DFT results

rutile iridium dioxide(110) (slab thickness = 9.5 Å) was studied in DFT (PBEsol), where its density of states within about 0.2 eV of the Fermi energy equals 0.670 states/eV per atom.

The point defect Ge_Si (site 1 of 2) in orthorhombic PtPdSi2 [Pmn21] (site fraction 1/16) was studied in DFT (LDA), where its density of states within about 0.4 eV of the Fermi energy equals 0.268 states/eV per atom.

Within MACE-MPA-0 (machine-learned potential), the neutral point defect V_Ge (site 2 of 2) in tetragonal Si4Ge3C [P-42m] ((001) biaxial strain ε = -3%, 32-atom cell, relative to the pure elements) is found to have a ΔE_f of 0.64 eV.

Within DFT (PBE), the neutral point defect Ga_i in rhombohedral InGaNAs [R3m] (28-atom supercell, -1% in-plane biaxial strain, (0001)-oriented in the ordered crystal's frame) is found to have a density of states within about 0.4 eV of the Fermi energy of 0.107 states/eV per atom.